Relaxed structures from a DFT study of O3 adsorbed on bare TiC(100)

They can include metastable forms and reference structures, such as a clean host or a free molecule. Learned potentials proposed many of the starting structures, and made any amorphous part.

A slab (C52O3Ti52), relaxed in r2SCAN+rVV10 with the first 52 atoms held:
107
Lattice="11.0156 0 0 0 11.0156 0 0 0 24" pbc="T T F"
C 0 0 5
Ti 2.118 0.424 5
C 4.237 0.847 5
Ti 6.355 1.271 5
C 8.473 1.695 5
Ti 10.592 2.118 5
C 1.695 2.542 5
Ti 3.813 2.966 5
C 5.931 3.389 5
Ti 8.05 3.813 5
C 10.168 4.237 5
Ti 1.271 4.66 5
C 3.389 5.084 5
Ti 5.508 5.508 5
C 7.626 5.931 5
Ti 9.745 6.355 5
C 0.847 6.779 5
Ti 2.966 7.203 5
C 5.084 7.626 5
Ti 7.203 8.05 5
C 9.321 8.473 5
Ti 0.424 8.897 5
C 2.542 9.321 5
Ti 4.66 9.745 5
C 6.779 10.168 5
Ti 8.897 10.592 5
Ti 0 0 7.16
C 2.118 0.424 7.16
Ti 4.237 0.847 7.16
C 6.355 1.271 7.16
Ti 8.473 1.695 7.16
C 10.592 2.118 7.16
Ti 1.695 2.542 7.16
C 3.813 2.966 7.16
Ti 5.931 3.389 7.16
C 8.05 3.813 7.16
Ti 10.168 4.237 7.16
C 1.271 4.66 7.16
Ti 3.389 5.084 7.16
C 5.508 5.508 7.16
Ti 7.626 5.931 7.16
C 9.745 6.355 7.16
Ti 0.847 6.779 7.16
C 2.966 7.203 7.16
Ti 5.084 7.626 7.16
C 7.203 8.05 7.16
Ti 9.321 8.473 7.16
C 0.424 8.897 7.16
Ti 2.542 9.321 7.16
C 4.66 9.745 7.16
Ti 6.779 10.168 7.16
C 8.897 10.592 7.16
C -0.001 0 9.316
Ti 2.118 0.422 9.292
C 4.241 0.846 9.32
Ti 6.352 1.287 9.309
C 8.47 1.698 9.321
Ti 10.593 2.121 9.294
C 1.691 2.545 9.32
Ti 3.829 2.989 9.329
C 5.926 3.393 9.311
Ti 8.036 3.811 9.31
C 10.168 4.237 9.316
Ti 1.285 4.662 9.31
C 3.395 5.08 9.311
Ti 5.492 5.485 9.329
C 7.629 5.928 9.319
Ti 9.743 6.352 9.295
C 0.851 6.776 9.321
Ti 2.969 7.187 9.308
C 5.08 7.628 9.319
Ti 7.202 8.052 9.292
C 9.321 8.474 9.316
Ti 0.425 8.896 9.294
C 2.541 9.321 9.316
Ti 4.66 9.745 9.295
C 6.78 10.168 9.316
Ti 8.896 10.593 9.294
Ti 4.228 0.84 11.393
Ti 8.476 1.694 11.401
Ti 1.691 2.531 11.395
Ti 10.168 4.237 11.4
Ti 7.63 5.943 11.395
Ti 0.845 6.78 11.401
Ti 5.093 7.633 11.393
Ti 9.322 8.475 11.397
Ti 2.54 9.315 11.398
Ti 6.78 10.174 11.398
Ti -0.001 11.014 11.397
C 2.11 0.415 11.492
C 6.365 1.254 11.498
C 10.588 2.112 11.496
C 3.776 2.913 11.46
C 8.07 3.81 11.497
C 1.251 4.663 11.497
C 5.545 5.561 11.46
C 9.748 6.362 11.496
C 2.955 7.22 11.497
C 7.211 8.058 11.492
C 0.422 8.899 11.495
C 4.66 9.745 11.496
C 8.899 10.59 11.494
Ti 5.931 3.39 11.586
Ti 3.39 5.083 11.586
O 5.623 3.59 13.499
O 3.7 4.886 13.499
O 4.663 4.241 14.234

A slab (C52O3Ti52), relaxed in r2SCAN+rVV10 with the first 52 atoms held:
107
Lattice="11.0156 0 0 0 11.0156 0 0 0 24" pbc="T T F"
C 0 0 5
Ti 2.118 0.424 5
C 4.237 0.847 5
Ti 6.355 1.271 5
C 8.473 1.695 5
Ti 10.592 2.118 5
C 1.695 2.542 5
Ti 3.813 2.966 5
C 5.931 3.389 5
Ti 8.05 3.813 5
C 10.168 4.237 5
Ti 1.271 4.66 5
C 3.389 5.084 5
Ti 5.508 5.508 5
C 7.626 5.931 5
Ti 9.745 6.355 5
C 0.847 6.779 5
Ti 2.966 7.203 5
C 5.084 7.626 5
Ti 7.203 8.05 5
C 9.321 8.473 5
Ti 0.424 8.897 5
C 2.542 9.321 5
Ti 4.66 9.745 5
C 6.779 10.168 5
Ti 8.897 10.592 5
Ti 0 0 7.16
C 2.118 0.424 7.16
Ti 4.237 0.847 7.16
C 6.355 1.271 7.16
Ti 8.473 1.695 7.16
C 10.592 2.118 7.16
Ti 1.695 2.542 7.16
C 3.813 2.966 7.16
Ti 5.931 3.389 7.16
C 8.05 3.813 7.16
Ti 10.168 4.237 7.16
C 1.271 4.66 7.16
Ti 3.389 5.084 7.16
C 5.508 5.508 7.16
Ti 7.626 5.931 7.16
C 9.745 6.355 7.16
Ti 0.847 6.779 7.16
C 2.966 7.203 7.16
Ti 5.084 7.626 7.16
C 7.203 8.05 7.16
Ti 9.321 8.473 7.16
C 0.424 8.897 7.16
Ti 2.542 9.321 7.16
C 4.66 9.745 7.16
Ti 6.779 10.168 7.16
C 8.897 10.592 7.16
C 0.001 0.002 9.323
Ti 2.109 0.424 9.287
Ti 6.359 1.277 9.311
C 8.468 1.696 9.343
Ti 10.598 2.12 9.281
C 1.688 2.541 9.318
Ti 3.816 2.969 9.3
C 5.932 3.383 9.343
Ti 8.052 3.816 9.311
C 10.18 4.241 9.3
Ti 1.263 4.655 9.281
C 3.39 5.075 9.31
Ti 5.505 5.516 9.286
C 7.623 5.949 9.307
Ti 9.754 6.363 9.275
C 0.842 6.775 9.302
Ti 2.959 7.194 9.294
C 5.09 7.606 9.314
Ti 7.208 8.04 9.289
C 9.324 8.474 9.316
Ti 0.427 8.899 9.288
C 2.522 9.317 9.312
Ti 8.901 10.599 9.301
C 4.24 0.854 9.355
Ti 4.651 9.727 9.367
C 6.786 10.178 9.356
Ti 4.119 0.899 11.437
Ti 8.573 1.732 11.443
Ti 1.667 2.555 11.394
Ti 5.926 3.491 11.445
C 8.136 3.945 11.4
Ti 10.18 4.268 11.377
Ti 3.356 5.077 11.385
Ti 7.66 5.951 11.38
Ti 0.842 6.76 11.378
C 2.915 7.116 11.445
Ti 5.061 7.553 11.422
Ti 9.35 8.458 11.393
Ti 2.475 9.276 11.415
C 4.593 9.651 11.41
Ti 6.876 10.086 11.439
Ti 0.006 11.013 11.4
C 2.11 0.431 11.512
C 10.593 2.121 11.51
C 3.811 2.961 11.499
C 1.273 4.655 11.486
C 5.507 5.501 11.499
C 9.755 6.371 11.488
C 7.221 8.066 11.505
C 0.42 8.896 11.492
C 8.905 10.603 11.5
C 6.362 1.276 11.906
O 5.726 0.334 12.64
O 4.264 9.146 12.592
O 6.974 2.197 12.68

A slab (C52O3Ti52), relaxed in rev-vdW-DF2 with the first 52 atoms held:
107
Lattice="11.0101 0 0 0 11.0101 0 0 0 23.988" pbc="T T F"
C 0 0 4.997
Ti 2.117 0.424 4.997
C 4.235 0.847 4.997
Ti 6.352 1.27 4.997
C 8.469 1.694 4.997
Ti 10.587 2.117 4.997
C 1.694 2.541 4.997
Ti 3.811 2.965 4.997
C 5.928 3.387 4.997
Ti 8.046 3.811 4.997
C 10.163 4.235 4.997
Ti 1.27 4.658 4.997
C 3.387 5.082 4.997
Ti 5.505 5.505 4.997
C 7.622 5.928 4.997
Ti 9.74 6.352 4.997
C 0.847 6.776 4.997
Ti 2.965 7.199 4.997
C 5.082 7.622 4.997
Ti 7.199 8.046 4.997
C 9.316 8.469 4.997
Ti 0.424 8.893 4.997
C 2.541 9.316 4.997
Ti 4.658 9.74 4.997
C 6.776 10.163 4.997
Ti 8.893 10.587 4.997
Ti 0 0 7.156
C 2.117 0.424 7.156
Ti 4.235 0.847 7.156
C 6.352 1.27 7.156
Ti 8.469 1.694 7.156
C 10.587 2.117 7.156
Ti 1.694 2.541 7.156
C 3.811 2.965 7.156
Ti 5.928 3.387 7.156
C 8.046 3.811 7.156
Ti 10.163 4.235 7.156
C 1.27 4.658 7.156
Ti 3.387 5.082 7.156
C 5.505 5.505 7.156
Ti 7.622 5.928 7.156
C 9.74 6.352 7.156
Ti 0.847 6.776 7.156
C 2.965 7.199 7.156
Ti 5.082 7.622 7.156
C 7.199 8.046 7.156
Ti 9.316 8.469 7.156
C 0.424 8.893 7.156
Ti 2.541 9.316 7.156
C 4.658 9.74 7.156
Ti 6.776 10.163 7.156
C 8.893 10.587 7.156
C -0.001 0 9.31
Ti 2.117 0.422 9.285
C 4.238 0.846 9.312
Ti 6.349 1.284 9.299
C 8.466 1.696 9.314
Ti 10.587 2.119 9.287
C 1.692 2.544 9.312
Ti 3.825 2.985 9.318
C 5.924 3.391 9.308
Ti 8.034 3.809 9.3
C 10.163 4.235 9.309
Ti 1.282 4.66 9.3
C 3.392 5.078 9.308
Ti 5.491 5.484 9.318
C 7.624 5.925 9.312
Ti 9.739 6.35 9.287
C 0.85 6.773 9.314
Ti 2.967 7.185 9.299
C 5.078 7.623 9.312
Ti 7.199 8.047 9.285
C 9.317 8.469 9.31
Ti 0.424 8.892 9.287
C 2.54 9.316 9.309
Ti 4.658 9.74 9.287
C 6.777 10.164 9.309
Ti 8.892 10.588 9.286
Ti 4.226 0.839 11.384
Ti 8.471 1.693 11.392
Ti 1.689 2.53 11.385
Ti 10.163 4.234 11.39
Ti 7.627 5.939 11.385
Ti 0.845 6.776 11.392
Ti 5.09 7.63 11.384
Ti 9.317 8.471 11.388
Ti 2.539 9.311 11.389
Ti 6.777 10.168 11.389
Ti -0.001 11.009 11.388
C 2.11 0.415 11.494
C 6.362 1.253 11.498
C 10.583 2.111 11.497
C 3.777 2.915 11.462
C 8.066 3.809 11.497
C 1.25 4.66 11.497
C 5.539 5.554 11.462
C 9.743 6.358 11.497
C 2.955 7.216 11.498
C 7.206 8.054 11.494
C 0.422 8.894 11.496
C 4.658 9.74 11.497
C 8.894 10.585 11.496
Ti 5.927 3.389 11.562
Ti 3.389 5.08 11.562
O 5.628 3.576 13.505
O 3.685 4.888 13.505
O 4.655 4.23 14.239

A slab (C52O3Ti52), relaxed in vdW-DF2 with the first 52 atoms held:
107
Lattice="11.2415 0 0 0 11.2415 0 0 0 24.492" pbc="T T F"
C 0 0 5.103
Ti 2.161 0.433 5.103
C 4.324 0.864 5.103
Ti 6.485 1.297 5.103
C 8.647 1.73 5.103
Ti 10.809 2.161 5.103
C 1.73 2.594 5.103
Ti 3.891 3.027 5.103
C 6.053 3.459 5.103
Ti 8.215 3.891 5.103
C 10.376 4.324 5.103
Ti 1.297 4.755 5.103
C 3.459 5.188 5.103
Ti 5.621 5.621 5.103
C 7.782 6.053 5.103
Ti 9.945 6.485 5.103
C 0.864 6.918 5.103
Ti 3.027 7.351 5.103
C 5.188 7.782 5.103
Ti 7.351 8.215 5.103
C 9.512 8.647 5.103
Ti 0.433 9.079 5.103
C 2.594 9.512 5.103
Ti 4.755 9.945 5.103
C 6.918 10.376 5.103
Ti 9.079 10.809 5.103
Ti 0 0 7.307
C 2.161 0.433 7.307
Ti 4.324 0.864 7.307
C 6.485 1.297 7.307
Ti 8.647 1.73 7.307
C 10.809 2.161 7.307
Ti 1.73 2.594 7.307
C 3.891 3.027 7.307
Ti 6.053 3.459 7.307
C 8.215 3.891 7.307
Ti 10.376 4.324 7.307
C 1.297 4.755 7.307
Ti 3.459 5.188 7.307
C 5.621 5.621 7.307
Ti 7.782 6.053 7.307
C 9.945 6.485 7.307
Ti 0.864 6.918 7.307
C 3.027 7.351 7.307
Ti 5.188 7.782 7.307
C 7.351 8.215 7.307
Ti 9.512 8.647 7.307
C 0.433 9.079 7.307
Ti 2.594 9.512 7.307
C 4.755 9.945 7.307
Ti 6.918 10.376 7.307
C 9.079 10.809 7.307
C 0 0 9.506
Ti 2.162 0.43 9.477
C 4.329 0.863 9.511
Ti 6.48 1.319 9.499
C 8.642 1.734 9.513
Ti 10.811 2.166 9.48
C 1.726 2.599 9.511
Ti 3.912 3.058 9.528
C 6.046 3.463 9.497
Ti 8.195 3.888 9.501
C 10.377 4.324 9.506
Ti 1.317 4.759 9.501
C 3.465 5.184 9.497
Ti 5.6 5.589 9.528
C 7.786 6.048 9.511
Ti 9.943 6.481 9.481
C 0.87 6.914 9.513
Ti 3.032 7.328 9.499
C 5.183 7.784 9.511
Ti 7.35 8.217 9.477
C 9.512 8.647 9.506
Ti 0.434 9.078 9.479
C 2.593 9.512 9.505
Ti 4.756 9.944 9.482
C 6.919 10.376 9.505
Ti 9.078 10.811 9.479
Ti 4.312 0.857 11.618
Ti 8.652 1.728 11.626
Ti 1.727 2.581 11.619
Ti 10.377 4.324 11.624
Ti 7.785 6.066 11.619
Ti 0.86 6.919 11.626
Ti 5.2 7.79 11.617
Ti 9.512 8.649 11.619
Ti 2.593 9.504 11.621
Ti 6.919 10.385 11.621
Ti 0 11.239 11.619
C 2.152 0.423 11.718
C 6.498 1.276 11.727
C 10.805 2.154 11.722
C 3.85 2.967 11.688
C 8.239 3.887 11.728
C 1.273 4.76 11.728
C 5.662 5.68 11.688
C 9.949 6.494 11.722
C 3.014 7.371 11.727
C 7.359 8.224 11.718
C 0.43 9.081 11.721
C 4.756 9.944 11.722
C 9.082 10.807 11.721
Ti 6.057 3.457 11.871
Ti 3.455 5.19 11.871
O 5.775 3.638 13.795
O 3.736 5.007 13.795
O 4.753 4.318 14.571

A slab (C52O3Ti52), relaxed in rev-vdW-DF2 with the first 52 atoms held:
107
Lattice="11.0101 0 0 0 11.0101 0 0 0 23.988" pbc="T T F"
C 0 0 4.997
Ti 2.117 0.424 4.997
C 4.235 0.847 4.997
Ti 6.352 1.27 4.997
C 8.469 1.694 4.997
Ti 10.587 2.117 4.997
C 1.694 2.541 4.997
Ti 3.811 2.965 4.997
C 5.928 3.387 4.997
Ti 8.046 3.811 4.997
C 10.163 4.235 4.997
Ti 1.27 4.658 4.997
C 3.387 5.082 4.997
Ti 5.505 5.505 4.997
C 7.622 5.928 4.997
Ti 9.74 6.352 4.997
C 0.847 6.776 4.997
Ti 2.965 7.199 4.997
C 5.082 7.622 4.997
Ti 7.199 8.046 4.997
C 9.316 8.469 4.997
Ti 0.424 8.893 4.997
C 2.541 9.316 4.997
Ti 4.658 9.74 4.997
C 6.776 10.163 4.997
Ti 8.893 10.587 4.997
Ti 0 0 7.156
C 2.117 0.424 7.156
Ti 4.235 0.847 7.156
C 6.352 1.27 7.156
Ti 8.469 1.694 7.156
C 10.587 2.117 7.156
Ti 1.694 2.541 7.156
C 3.811 2.965 7.156
Ti 5.928 3.387 7.156
C 8.046 3.811 7.156
Ti 10.163 4.235 7.156
C 1.27 4.658 7.156
Ti 3.387 5.082 7.156
C 5.505 5.505 7.156
Ti 7.622 5.928 7.156
C 9.74 6.352 7.156
Ti 0.847 6.776 7.156
C 2.965 7.199 7.156
Ti 5.082 7.622 7.156
C 7.199 8.046 7.156
Ti 9.316 8.469 7.156
C 0.424 8.893 7.156
Ti 2.541 9.316 7.156
C 4.658 9.74 7.156
Ti 6.776 10.163 7.156
C 8.893 10.587 7.156
C 0 0.004 9.324
Ti 2.128 0.429 9.274
C 4.237 0.849 9.306
Ti 6.347 1.274 9.278
C 8.467 1.689 9.316
Ti 10.589 2.111 9.276
C 1.698 2.541 9.307
Ti 3.813 2.966 9.278
C 5.924 3.388 9.304
Ti 8.042 3.819 9.277
C 10.164 4.238 9.318
Ti 1.273 4.653 9.278
C 3.388 5.081 9.308
Ti 5.494 5.502 9.27
C 7.628 5.927 9.318
Ti 9.75 6.371 9.298
C 0.845 6.775 9.331
Ti 2.966 7.197 9.286
C 5.078 7.619 9.305
Ti 7.206 8.048 9.308
C 9.316 8.464 9.342
Ti 0.406 8.899 9.325
C 2.545 9.317 9.319
Ti 4.667 9.74 9.271
C 6.774 10.162 9.316
Ti 8.885 10.565 9.318
Ti 0.074 0.066 11.41
Ti 4.241 0.864 11.381
Ti 8.442 1.762 11.364
Ti 1.716 2.546 11.382
Ti 5.913 3.385 11.382
Ti 10.175 4.164 11.369
Ti 3.395 5.071 11.384
Ti 7.546 5.904 11.372
Ti 0.9 6.71 11.425
Ti 5.08 7.606 11.381
Ti 2.632 9.332 11.366
Ti 6.711 10.176 11.412
C 2.14 0.447 11.491
C 6.331 1.28 11.492
C 10.604 2.12 11.495
C 3.812 2.965 11.49
C 8.024 3.803 11.484
C 1.28 4.644 11.499
C 5.49 5.488 11.504
C 2.967 7.177 11.495
C 7.144 7.971 11.467
C 4.669 9.751 11.5
C 9.696 6.25 11.632
Ti 9.288 8.46 11.551
C 0.541 8.918 11.579
C 8.862 10.693 11.607
O 10.867 9.421 12.619
O 8.357 9.97 12.635
O 10.221 6.973 12.655

A slab (C52O3Ti52), relaxed in vdW-DF2 with the first 52 atoms held:
107
Lattice="11.2415 0 0 0 11.2415 0 0 0 24.492" pbc="T T F"
C 0 0 5.103
Ti 2.161 0.433 5.103
C 4.324 0.864 5.103
Ti 6.485 1.297 5.103
C 8.647 1.73 5.103
Ti 10.809 2.161 5.103
C 1.73 2.594 5.103
Ti 3.891 3.027 5.103
C 6.053 3.459 5.103
Ti 8.215 3.891 5.103
C 10.376 4.324 5.103
Ti 1.297 4.755 5.103
C 3.459 5.188 5.103
Ti 5.621 5.621 5.103
C 7.782 6.053 5.103
Ti 9.945 6.485 5.103
C 0.864 6.918 5.103
Ti 3.027 7.351 5.103
C 5.188 7.782 5.103
Ti 7.351 8.215 5.103
C 9.512 8.647 5.103
Ti 0.433 9.079 5.103
C 2.594 9.512 5.103
Ti 4.755 9.945 5.103
C 6.918 10.376 5.103
Ti 9.079 10.809 5.103
Ti 0 0 7.307
C 2.161 0.433 7.307
Ti 4.324 0.864 7.307
C 6.485 1.297 7.307
Ti 8.647 1.73 7.307
C 10.809 2.161 7.307
Ti 1.73 2.594 7.307
C 3.891 3.027 7.307
Ti 6.053 3.459 7.307
C 8.215 3.891 7.307
Ti 10.376 4.324 7.307
C 1.297 4.755 7.307
Ti 3.459 5.188 7.307
C 5.621 5.621 7.307
Ti 7.782 6.053 7.307
C 9.945 6.485 7.307
Ti 0.864 6.918 7.307
C 3.027 7.351 7.307
Ti 5.188 7.782 7.307
C 7.351 8.215 7.307
Ti 9.512 8.647 7.307
C 0.433 9.079 7.307
Ti 2.594 9.512 7.307
C 4.755 9.945 7.307
Ti 6.918 10.376 7.307
C 9.079 10.809 7.307
C -0.001 0.005 9.528
Ti 2.174 0.44 9.463
C 4.325 0.867 9.501
Ti 6.478 1.3 9.466
C 8.645 1.724 9.515
Ti 10.812 2.153 9.465
C 1.734 2.597 9.502
Ti 3.894 3.03 9.465
C 6.047 3.459 9.497
Ti 8.211 3.901 9.467
C 10.378 4.327 9.516
Ti 1.3 4.752 9.467
C 3.461 5.188 9.503
Ti 5.61 5.616 9.455
C 7.79 6.049 9.516
Ti 9.957 6.508 9.478
C 0.861 6.918 9.536
Ti 3.03 7.349 9.477
C 5.184 7.778 9.502
Ti 7.36 8.216 9.508
C 9.513 8.64 9.546
Ti 0.41 9.087 9.525
C 2.601 9.513 9.52
Ti 4.767 9.945 9.457
C 6.914 10.374 9.516
Ti 9.07 10.783 9.516
Ti 4.326 0.89 11.61
Ti 8.611 1.807 11.592
Ti 1.76 2.609 11.611
Ti 6.035 3.453 11.61
Ti 10.389 4.244 11.602
Ti 3.477 5.175 11.613
Ti 7.697 6.02 11.606
Ti 5.191 7.758 11.612
Ti 2.7 9.531 11.598
Ti 0.091 0.093 11.653
C 2.185 0.465 11.723
C 6.456 1.309 11.722
C 10.83 2.169 11.726
C 3.892 3.029 11.715
C 8.189 3.874 11.706
C 1.312 4.744 11.731
C 5.606 5.6 11.736
Ti 0.946 6.838 11.669
C 3.032 7.325 11.726
C 7.29 8.13 11.698
C 4.767 9.957 11.734
Ti 6.827 10.399 11.652
Ti 9.457 8.628 11.814
C 0.57 9.111 11.828
C 9.044 10.927 11.84
C 9.883 6.359 11.909
O 10.441 7.112 12.9
O 11.115 9.62 12.861
O 8.531 10.208 12.877
